{"formula": "monoclinic HfO2", "sg": "P21/c", "case": "C-H pair (C_O–H_i), at the O site with 3 Hf neighbors (average distance 2.08 Å), spin moment 0 μB in the +1 charge state and 1 μB in the 0 charge state", "xc": "HSE06 + one-dimensional multiphonon theory", "remark": "it has rearranged away from the named sites; a lower electronic state was found; one charge is never the lowest (negative U); the carrier changes its orbital on the way; one vibration describes it poorly; from an extrapolated curve; other routes probably dominate; near or past the s-wave limit, so it only shows fast capture; such values missed their lab check badly, and real capture can be far faster", "electron capture cross-section σn at 300 K via direct multiphonon emission, defect charge q = +1 before capture [cm²]": 4.3e-15, "electron capture cross-section σn at 150 K via direct multiphonon emission, defect charge q = +1 before capture [cm²]": 2e-15, "electron capture cross-section σn at 450 K via direct multiphonon emission, defect charge q = +1 before capture [cm²]": 9.8e-15, "electron trapping coefficient at 300 K via direct multiphonon emission, trap charge state +1 prior to capture [cm³/s]": 4e-08, "activation energy of the electron capture cross-section near 300 K, charge state +1 [eV]": 0.05}